When a divacancy (V2) (V_Ge–V_Ge) in diamond-cubic Ge (Fd-3m, cubic) (at the measured lattice, charge -3, spin 1/2, about C1 symmetry, nucleus: Ge with 4 Ge at 2.46 to 2.52 Å, 5.63 Å from the atom with the most spin) is calculated with PBEsol on HSE06 geometries (remark: probably depends on the cell's size; sensitive to the k-mesh; rough, as it's sensitive to the k-mesh; the isotropic part lacks core polarization), the isotropic ⁷³Ge hyperfine coupling a is -12.7 MHz and the axial ⁷³Ge hyperfine coupling b (A∥ = a + 2b) is -0.76 MHz.
We ran HSE06 on a vacancy of Ge in zinc-blende SiGe (F-43m) (an ordered alloy, charge -2, spin 1, about D2d symmetry, nucleus: Ge with 4 Si at 2.40 to 2.41 Å, 6.26 Å from the atom with the most spin, mean of 8 alike) (remark: a lower, rearranged state exists; the state is in doubt; the isotropic part lacks core polarization) and found that its isotropic ⁷³Ge hyperfine coupling a is -0.87 MHz and its axial ⁷³Ge hyperfine coupling b (A∥ = a + 2b) is -0.18 MHz.
When a N atom occupying an O lattice site (N_O) in rutile GeO2 (P4_2/mnm, tetragonal) (charge 0, spin 1/2, about C2v symmetry, nucleus: Ge with 6 O at 1.88 to 1.91 Å, 4.35 Å from the atom with the most spin) is calculated with HSE06 (remark: the isotropic part lacks core polarization), the isotropic ⁷³Ge hyperfine coupling a is 1.20 MHz and the axial ⁷³Ge hyperfine coupling b (A∥ = a + 2b) is 0.03 MHz.